First-principles data

compound	space group	theory	remark	excess enthalpy over a mechanical mixture of Cmmm Sc2InF7 and Cmmm Lu2InF7 [meV per atom]
orthorhombic LuScInF7 (lutetium scandium indium fluoride)	#71	HSE06	doubtful: it includes the strain energy of another functional's geometry	1.338